Computed values

formula; space group; case; functional; remark; enthalpy relative to the Fd-3m structure [meV/atom]
rhombohedral PbSnO3 (lead metastannate); R-3; at p = 6 GPa; OFR2; doubtful: it includes the strain energy of another functional's geometry; -103.1